DFT results

RbLiHgTe2 in I-4m2 by GGA-PBEsol => m<sub>h</sub>* (harmonic average over directions) 0.175 m₀, Voigt–Reuss–Hill shear modulus 10.18 GPa, E<sub>VRH</sub> 26.27 GPa, C11 47.13 GPa, C12 7.26 GPa
ZnHgSi<sub>2</sub>O<sub>6</sub> in No. 146 by r²SCAN => m<sub>h</sub>* (harmonic average over directions) 1.677 m₀